Formula; Space group; System; Method; Remark; Result
clean anatase TiO₂(101); -; Cl atom (bonded to 2 Ti of the surface) of the adsorbed product of the step MoO2Cl* → MoO2* + Cl* (earlier: MoO2Cl2 dissociates at its bond to Cl), coverage = 0.86/nm2; r2SCAN+rVV10; the product may have lower forms; "shortest adsorbate–surface Cl–Ti distance 2.43 Å; length of the longest bond from chlorine to surface titanium 2.44 Å; vertical offset Δz from the highest non-H atom of the pre-adsorption surface 0.6 Å"
fluorinated α-phase Al₂O₃(0001) with 15.3 F per square nanometre; -; reaction Al* + F* + SiBr4(g) → AlBr* + SiFBr3(g) at a top Al atom (originally bonded to 3 O and 3 F), simulation cell with a 1.37 nm² cross-section parallel to the surface; ωB97M-V//r2SCAN+rVV10; not checked against measurements; reaction energy of the ligand uptake step 0.80 eV
bare Rh(111); -; "Si atom (in Cl2Si; bonded to 2 Cl, and to 3 Rh of the surface; one of 2 alike) of reacted Si2Cl6 (split into 2 × Cl2Si (on Rh) and 2 × Cl (on Rh)), coverage 1.01 per nm²"; r2SCAN ΔSCF on r2SCAN+rVV10 geometries; "its lab check passed, but had no case like this; other products may be lower"; Si 2p3/2 XPS peak position on a Fermi-referenced binding-energy scale calibrated with one measured line 100.53 eV
α-quartz SiO2; P3221; P on Si's site next to a vacancy of Si, charge 0, spin 1/2, about C1 symmetry, nucleus: O with 2 Si at 1.67 Å, part of the defect, 2.86 Å from the atom with the most spin; r2SCAN on HSE06 geometries; -; "e²qQ/h for ¹⁷O -7.75 MHz; integrated spin magnetization in the atom's Voronoi volume -0.001 electrons"
a-InGaZnO (In:Ga:Zn = 2:1:3); -; "O atom (bonded to 1 In, 1 Ga and 2 Zn; 3.70 Å from the defect) at an O vacancy holding two H (charge +2; as one H on metal and a hydroxyl; the missing O was bonded to 1 In and 3 Zn; nearest metals Zn at 1.7 Å, Zn at 2.2 Å, Zn at 2.2 Å, In at 2.5 Å and Zn at 3.0 Å)"; HSE06 on r2SCAN geometries; "such values missed their lab check; a learned potential made the glass"; ¹⁷O quadrupolar coupling constant C_Q -3.24 MHz
the gas-phase reaction Hf(NMe2)3(SH) → Hf(NMe2)3 + SH; -; -; a collision-limit estimate on r2SCAN-D4//PBE0-D3(BJ); not checked against measurements; "common logarithm of an upper bound on the high-pressure-limit rate constant in s⁻¹ at 200 °C -28.1; common logarithm of an upper bound on the high-pressure-limit rate constant in s⁻¹ at 300 °C -20.2; common logarithm of an upper bound on the high-pressure-limit rate constant in s⁻¹ at 400 °C -14.6"
bare Ru(0001) slab; -; "reaction HfCp(NMe2)3 → C11H22HfN3* + H* (by C-H scission; HfCp(NMe2)3 = (cyclopentadienyl)tris(dimethylamido)hafnium) at a full inhibitor layer of N,N-dimethylaniline (bound by PhNMe2 → C8H10N* + ½ H2; 1.9 per nm²), less one molecule per cell,, cell footprint 1.57 nm²"; r2SCAN+rVV10; -; "interatomic distance between the reacting carbon and hydrogen atoms at the transition state 1.47 Å; interatomic distance between the reacting hydrogen and ruthenium atoms at the transition state 1.69 Å; interatomic distance between the reacting carbon and ruthenium atoms at the transition state 2.08 Å"
Ni(CO)₂(PH₃)⁻ + CO channel of dissociative attachment to Ni(CO)₃(PH₃) in the gas phase; -; -; ωB97M-V//ωB97X-D3(BJ); "not checked against measurements; the double hybrid and the other functionals disagree"; thermochemical reaction threshold ΔE(0 K) 0.63 eV
TiO₂ (rutile); -; (101) film strained 25% of the way to the lattice of IrO2, space group P21/c, the ideal rutile cell's axes; DFT (LDA); "the same calculation in r2SCAN+rVV10 missed its lab check; r2SCAN+rVV10 missed a lab check of how strain shifts anatase's soft mode; undoped rutile TiO2 comes out much too soft"; "soft-mode frequency (E ∥ a) 127 cm^-1; soft-mode frequency along the b axis 136 cm^-1; c-axis soft-mode frequency 127 cm^-1; soft-mode dielectric strength normalised to the sum over all polar phonons (E ∥ a) 0.30; ratio of the soft-mode dielectric strength to the ionic permittivity along b 0.97; ratio of the soft-mode dielectric strength to the ionic permittivity along c 0.72"
an isolated pair of neutral Zn and Bi atoms; -; lowest electronic state found, relative to the separate atoms; scalar-relativistic CCSD(T); not checked against measurements; "interaction energy ΔE_int at 0.8 Å 547.7 eV; interaction energy ΔE_int at 0.9 Å 338.9 eV; interaction energy ΔE_int at 1 Å 211.1 eV"
C54 TiSi2(001) with 8.3 C atoms per nm², deposited at random and annealed; -; mean of 2 samples, 157 Å² surface cell, with a the shortest axis and c the longest; DFT-r2SCAN; the bare face reconstructs in this cell; "mean Si–C bond distance across the interface between added atoms and substrate 1.86 Å; mean Ti–C bond distance across the interface between added atoms and substrate 2.28 Å"
gaseous ZnMeEt; -; name: ethyl(methyl)zinc; ωB97M-V without VV10//ωB97X-D3(BJ); -; electric dipole moment 0.13 D
the reaction cyclo[CH(O)CH2CH2CHCHCH2CH2CH]* → cyclo[C(O)CH2CH2CHCHCH2CH2CH]* + H* on Cu(111); -; -; r2SCAN+rVV10//rev-vdW-DF2; the same calculation in rev-vdW-DF2 missed its lab check; forward barrier Ea,fwd, referenced to the adsorbed reactant 0.58 eV
clean RuAl(110); -; "N atom (bonded to 2 H and N, and to Ru of the surface; one of 2 alike) of intact adsorbed N2H4, coverage = 1.00/nm2"; r2SCAN ΔSCF on r2SCAN+rVV10 geometries; not checked against measurements; "N 1s XPS chemical shift vs. N bonded to 2 H and N in N₂H₄ vapor with the adsorbate-free substrate's work function added 0.01 eV; N 1s XPS shift, initial-state part (ref. N bonded to 2 H and 1 N in N₂H₄ gas, Φ of adsorbate-free surface added) 3.66 eV; screening contribution to the N 1s binding energy shift with respect to N bound to 2 H and N in gaseous N₂H₄ (adsorbate-free surface work function added) -3.65 eV"
stack of α-In2Se3 (fourfold side down), α-In2Se3 (fourfold side up) and α-In2Se3 (fourfold side down) (bottom to top) in AbBcA CbAaC BcCaB stacking; -; sites labeled bottom to top, uppercase for anions and lowercase for cations; r2SCAN+rVV10; not checked against measurements; "layer-projected weight of the conduction band minimum (CBM) on layer 2 from the bottom 46 %; layer-projected weight of the conduction band minimum (CBM) on layer 3 from the bottom 39 %"
InGaZnO₄ (amorphous, quench rate = 3 K/ps); -; "O atom (neighbours Ga at 1.86 Å (which has 4 O), Zn at 2.02 Å (4 O), Zn at 2.08 Å (4 O), Zn at 2.17 Å (4 O); 2.56 Å from the defect) at an O vacancy (charge +2; the missing O was bonded to 1 In and 2 Ga; nearest metals Ga at 2.4 Å, Zn at 2.7 Å, Ga at 2.7 Å, In at 2.8 Å and Zn at 2.8 Å)"; r2SCAN with half a core hole; "such values missed their lab check; a learned potential made the glass"; "O K-edge XAS onset shift vs. the same atom in the defect-free structure -0.40 eV; defect-induced shift of the same atom's O K-edge absorption centroid -0.06 eV"
LiF (100); -; reaction Li(CH3)* → Li vacancy + Li(CH3)(g) at a top Li atom (originally bonded to 5 F), simulation cell with a 1.18 nm² cross-section parallel to the surface; HSE06-D3(BJ)//r2SCAN+rVV10; not checked against measurements; energy change on desorption of the etch product 3.33 eV
CF₂ adsorbed on the bare (110) facet of W; -; intact molecule, surface coverage 0.88 nm^-2; vdW-DF2; at best metastable, as a reacted form is lower in r2SCAN+rVV10; shortest C(adsorbate)-W(surface) bond length 2.08 Å
amorphous oxide of In and Zn in the atomic ratio 1:3; -; "Zn atom (bonded to 4 O; 2.68 Å from the defect) at an O vacancy holding one H (charge +1; as H on metal; the missing O was bonded to 1 In and 3 Zn; nearest metals Zn at 1.7 Å, In at 2.1 Å, Zn at 2.2 Å, Zn at 2.5 Å and Zn at 3.1 Å)"; HSE06 on r2SCAN geometries; "such values missed their lab check; a learned potential made the glass"; ⁶⁷Zn quadrupole coupling constant (C_Q) 15.2 MHz
reaction MoHF(g) + e⁻ → MoF⁺(g) + H(g) + 2e⁻; -; -; ωB97M-V//ωB97X-D3(BJ); not checked against measurements; thermochemical reaction threshold ΔE(0 K) 10.46 eV
the gas-phase dissociative electron attachment e⁻ + FeH2(CO) → FeH(CO)⁻ + H; -; -; CCSD(T)//ωB97X-D3(BJ); "not checked against measurements; a large triples correction; a ground state's spin is unsure"; thermochemical reaction threshold ΔE(0 K) 0.80 eV
BHOH(ads) → BH(ads) + OH(ads) on Mo(110); -; -; RPBE//rev-vdW-DF2; -; forward barrier Ea,fwd, referenced to the adsorbed reactant 1.19 eV
bare Al(111); -; "C atom (in C2H6Si; bonded to 3 H and Si; one of 2 alike) of the adsorbed product of the step SiMe3* → SiMe2* + Me* (earlier: SiMe3(NMe2) dissociates at its bond to NMe2), coverage 0.91 per nm²"; PBEsol ΔSCF on r2SCAN+rVV10 geometries; "its lab check passed, but had no case like this; the product may have lower forms"; C 1s XPS peak position on a Fermi-referenced binding-energy scale calibrated with one measured line 283.93 eV
Au atom dissolved interstitially in amorphous Ti₄₂C₁₇N₄₁; -; inserted into the largest voids, then relaxed, average over sites; DFT-r2SCAN; "this method missed its lab check; a learned potential made the glass; other atoms move most in some hops; single hops understate the barrier to diffusion"; "lowest single-hop migration barrier 1.09 eV; dissolution energy at the saddle point of the lowest-barrier hop, relative to bulk Au 2.44 eV"